DFT results

When Cu2ZnIn2S5 (space group C2221) is calculated with r2SCAN+rVV10, the formation energy is -0.7 eV atom⁻¹.
When orthorhombic Ac2Cu3 (space group #63) is calculated with DFT-r2SCAN, the formation energy is -0.2 eV atom⁻¹.
We ran r2SCAN+rVV10 on fcc Zn and found that its formation energy is 0.0 eV atom⁻¹.
We ran r2SCAN+rVV10 on tetragonal SrIn6 (space group #125) and found that its formation energy is -0.3 eV atom⁻¹.
We ran r2SCAN+rVV10 on rhombohedral Cs4MgBr6 (space group #167) and found that its formation energy is -2.0 eV atom⁻¹.
When orthorhombic Ca2ZrO4 (space group #61) is calculated with DFT-r2SCAN, the formation energy is -3.5 eV atom⁻¹.
When CuPt-ordered InGaP2 is calculated with DFT-HSE06, the formation energy is -0.4 eV atom⁻¹.
We ran r2SCAN+U on beta-Ni2As2O7 (space group C2/m) and found that its formation energy is -1.4 eV atom⁻¹.
When monoclinic Mg2Al2Po5 (space group #5) is calculated with DFT-r2SCAN, the formation energy is -0.5 eV atom⁻¹.
When rhombohedral TiSn(BO3)2 (space group #148) is calculated with r2SCAN+rVV10, the formation energy is -2.5 eV atom⁻¹.
When hexagonal Sn5W8O22 (space group #176) is calculated with r2SCAN+U, the formation energy is -1.8 eV atom⁻¹.
When Zn4BeS5 (space group I-4m2) is calculated with r2SCAN+rVV10, the formation energy is -1.0 eV atom⁻¹.